Calculated properties

1. SrTa<sub>7</sub>O<sub>9</sub> [P4/mmm, No. 123]: MACE-MPA-0 (machine-learned potential) c<sub>44</sub> 83.16 GPa, Poisson's ratio (Hill) 0.311, polycrystalline longitudinal sound velocity 5.266 km/s, isotropic aggregate V<sub>S</sub> 2.760 km/s, Debye temperature Θ<sub>D</sub> from the average sound velocity 390.7 K
2. CrMo3C2N2 [P3m1]: PBEsol bulk modulus 372 GPa
3. AlTaNi<sub>2</sub> [P4/mmm, No. 123]: PBEsol V/N 12.7 A^3/atom
4. 3R-tungsten(IV) sulfide, +4.5% shear, axes [1-100] and [11-20]: LDA (remark: doubtful) electron effective mass m* 0.56 m0
5. TaW<sub>3</sub>S<sub>7</sub>Te [P3m1, No. 156]: HSE06+D3(BJ) (remark: doubtful: it includes the strain energy of another functional's geometry) E<sub>form</sub> -0.90 eV atom⁻¹
6. CsCl-type AgLi: AM05 (remark: without LO-TO splitting) highest phonon wavenumber at q = 0 (without LO–TO splitting) 341 1/cm
7. Sc4Ni3In [R-3m]: PBEsol DOS within ~0.2 eV of E<sub>F</sub> 0.645 states/eV per atom, VRH shear modulus G 38.25 GPa, Hill-averaged Young's modulus 102.3 GPa, c<sub>11</sub> 156.4 GPa, c<sub>12</sub> 90.00 GPa, c<sub>13</sub> 70.32 GPa
8. TaNb<sub>2</sub>Cr<sub>2</sub>N<sub>5</sub> [Imm2, No. 44]: r²SCAN longest Cr bond length in the first coordination shell 2.146 Å
9. CrCo<sub>8</sub> [I4/mmm, No. 139], [100] axis strained by +2.4%, remaining dimensions unchanged: PBEsol (remark: doubtful) magnetization M 0.99 Bohr magnetons per atom
10. V<sub>4</sub>CuNi<sub>3</sub> [Fmm2, No. 42], +0.75% biaxial strain parallel to (001): r²SCAN lattice parameter along the a axis 4.986 Å, lattice parameter b 8.414 Å, unit cell dimension c 9.085 Å, D<sub>calc</sub> 7.727 g/cc, mean nearest-neighbour distance 2.488 Å, shortest bond length from Cu to its first coordination sphere 2.493 Å
11. Hf<sub>4</sub>CrC<sub>2</sub>N<sub>3</sub> [I4mm, No. 107]: r²SCAN (remark: not the ground state) V/N 11.5 A^3/atom
12. Ni3PtCu4 [P2/m]: PBEsol calculated E<sub>g</sub> 0.00 eV
13. Y<sub>3</sub>HfO [Pm-3m, No. 221]: SevenNet-l3i5 (machine-learned potential) E<sub>form</sub> -1.06 eV atom⁻¹
14. Rb2Hg3Pb2S8 [P-1]: DSH calculated minimum direct energy gap 2.440 eV
15. Pt2Sn5 [R-3m]: r2SCAN+rVV10 V/N 23.4 A^3/atom
16. NbCo8 [I4/mmm]: SevenNet-0 (machine-learned potential) bulk modulus 174 GPa
17. Nb<sub>2</sub>TiN<sub>3</sub> [Immm, No. 71], +1.5% biaxial strain parallel to (100): r2SCAN+D3(BJ) DOS within ~0.2 eV of E<sub>F</sub> 0.413 states/eV per atom, ΔE vs. the undeformed cell 8.099 meV per atom, direction-averaged in-plane stress σ<sub>ip</sub> (positive for tension) 8.258 GPa
18. ScPt<sub>2</sub>Sn [Cmcm, No. 63], at the lattice parameters of ScPt<sub>2</sub>Ge: HSE03 calculated E<sub>g</sub> 0.00 eV
19. Ge3Si2C [P3m1], at 4 GPa: GFN1-xTB (tight binding) calculated E<sub>g</sub> 0.00 eV
20. Lu2NiIrAl4 [Amm2], -1.5% biaxial strain in the (010) plane: MACE-MPA-0 (machine-learned potential) V/N 17.3 A^3/atom
21. VRhPtPd [P4mm, No. 99]: PET-OMat-S (machine-learned potential) E<sub>form</sub> -0.34 eV atom⁻¹
22. GaBr<sub>2</sub> (digallium tetrabromide) [Cm, No. 8]: BEEF-vdW calculated E<sub>g</sub> 3.38 eV
23. C5H6N2O5 [P-1]: HSE06+D3 calculated minimum direct energy gap 3.837 eV
24. HfNbS<sub>3</sub>Te [P3m1, No. 156], ε_[1-100] = -0.75%, uniaxial: r2SCAN+rVV10 V/N 22.5 A^3/atom
25. IrCo<sub>6</sub> [R-3m, No. 166]: PBEsol magnetization M 1.42 Bohr magnetons per atom
26. Be3HgZn3S7 [R3m]: HSE06 calculated minimum direct energy gap 2.467 eV
27. Rb<sub>2</sub>CsRuF<sub>6</sub> [Fm-3m, No. 225]: SevenNet-l3i5 (machine-learned potential) c<sub>11</sub> 76.01 GPa, c<sub>12</sub> 10.91 GPa, c<sub>44</sub> -7.71 GPa
28. CaCu2Sn2 [Cmcm]: HSEsol+SOC (remark: doubtful: it includes the strain energy of another functional's geometry) total energy with respect to the C2/m structure 43.39 meV per atom
29. ZrAl2 [P6222], on the lattice of ZrSi2: r2SCAN+SOC DOS within ~0.2 eV of E<sub>F</sub> 1.173 states/eV per atom
30. TiTaNi<sub>5</sub>Pt [Pmm2, No. 25]: r²SCAN E<sub>form</sub> -0.41 eV atom⁻¹
31. CdMgSe<sub>2</sub> [Pmmn, No. 59], at the lattice parameters of PbMgSe<sub>2</sub>: r2SCAN+rVV10 median of the optical transition energies 3.876 eV
32. Nb<sub>6</sub>C<sub>5</sub>N [P-31m, No. 162], -1% biaxial strain parallel to (0001): r²SCAN lattice parameter along the a axis 5.303 Å, unit cell dimension c 5.400 Å, D<sub>calc</sub> 7.975 g/cc, mean nearest-neighbour distance 2.218 Å, shortest bond length from C to its first coordination sphere 2.212 Å, longest C bond length in the first coordination shell 2.235 Å